Computed values

Calculations on the (11-20) rhombohedral germanium telluride surface (film 12.5 angstroms in thickness) with PET-OMAD-S (machine-learned potential) yield a surface energy of 0.34 J/m^2. Calculations on the (11-20) AlInCdO<sub>4</sub> surface (R3m) (film 8.4 angstroms in thickness) with PBE yield a surface energy of 0.76 J/m^2.